Simulation summary

Calculations on the band of the Si-O stretch of OH bonded to Si (mixed with the bend of OH bonded to Si; motion of the slab's own bonds; the highest in wavenumber of 3 such; one mode per cell) at the reacting site after the step O-SiHCl2* + H2O → O-SiHCl(OH)* + HCl (earlier: SiHCl3 binds at O-H and loses Cl as HCl) on a-SiO2 terminated by OH at an areal density of 4.1 nm⁻² (supercell cross-section 1.5 nm²) with DFT (PBEsol) (remark: one small patch, and a learned potential made the glass; the product may have lower forms) yield a d_avg of the bonds involved in the stretching mode of 1.618 angstrom.
Calculations on the band of the antisymmetric Hf-Cl stretch of Cl bonded to Hf (mixed with the motion of the slab's own bonds; one mode per cell) at the reacting site after the step N-H* + HfCl4 → N-HfCl3* + HCl on (2×1)-reconstructed Si(100) surface with each dimer capped by one NH2 and one H and all NH2 on the same side of the row (supercell cross-section 1.2 nm²) with DFT (PBEsol) (remark: the product may have lower forms) yield a d_avg of the bonds involved in the stretching mode of 2.402 angstrom.